Within r2SCAN meta-GGA, an O atom (bonded to 4 Zn; 3.66 Å from the defect) at interstitial H (charge +1; as a hydroxyl; nearest metals Zn at 2.3 Å, Zn at 2.4 Å, Zn at 2.5 Å, Zn at 2.6 Å and In at 2.7 Å) in amorphous In-Ga-Zn oxide (In:Ga:Zn = 1:1:4) (remark: such values missed their lab check; a learned potential made the glass) is found to have a ¹⁷O quadrupole coupling constant (C_Q) of 2.07 MHz and an electric-field-gradient (EFG) asymmetry η of 0.38.